DFT results

Formula; Space group; Case; Functional; Hole mass by G0W0, in the lightest direction [mₑ]; Hole mass by G0W0, in the heaviest direction [mₑ]; Assured density-of-states mass of the holes by G0W0 [mₑ]; Complexity factor of the holes by G0W0; Assured complexity factor of the holes by G0W0
BaIn2P2; P63/mmc; start: r²SCAN, carriers: holes; G₀W₀@r2SCAN; 0.08; 0.43; 0.23; 1.5; 1.5
Ga4Al2Sb5As; P3m1, trigonal; start: r²SCAN, carriers: holes; G₀W₀@r2SCAN; 0.15; 5.77; 0.29; 1.5; 1.5
Sr3PbO4; I-43m; start: r²SCAN, carriers: holes; G₀W₀@r2SCAN; 0.28; 0.28; 0.27; 1.0; 1.0
ZnAlBiTe; R3m, rhombohedral; start: r²SCAN, carriers: holes; G₀W₀@r2SCAN; 0.09; 1.53; 0.20; 1.9; 1.9
germanium oxide; Pbcn, orthorhombic; start: r²SCAN, carriers: holes; G₀W₀@r2SCAN; 0.99; 8.93; 4.36; 3.0; 2.9
BiMgCdAlTe2; P3m1, trigonal; start: r²SCAN, carriers: holes; G₀W₀@r2SCAN; 0.09; 11.55; 0.32; 3.5; 3.5
LiTaO2; R3m, rhombohedral; start: r²SCAN, carriers: holes; G₀W₀@r2SCAN; 0.54; 0.92; 0.63; 1.0; 1.0
BaCaIn4As2P2; P-3m1; start: r²SCAN, carriers: holes; G₀W₀@r2SCAN; 0.07; 0.54; 0.26; 1.9; 1.9